| formula | space group | method | bare plasma frequency ωpl [eV] | root mean square (RMS) electron velocity on the Fermi surface [×10⁵ m/s] | product of resistivity and mean free path [×10⁻¹⁶ Ω m²] | ħω_p,min [eV] | maximum plasma frequency [eV] | resistivity scaling figure of merit ρλ for the best axis [×10⁻¹⁶ Ω m²] |
|---|---|---|---|---|---|---|---|---|
| Pt4Cu2Ga | P1 | r2SCAN meta-GGA | 3.29 | 3.85 | 19.9 | 2.59 | 3.89 | 16.1 |